Calculated properties

Q: What does WC give for a Cl atom occupying a S lattice site (site 1 of 5) in NaPS3 (P21/m) (1 in 24)?
A: The total magnetic moment per cell is 1 μ_B and the largest local spin magnetic moment μ_spin is 0.284 μ_B.

Q: What does r²SCAN give for a Cd atom occupying an In lattice site in TlSe-type In0.5Ga0.5Te (1 in 8)?
A: The substitution energy is 0.65 eV.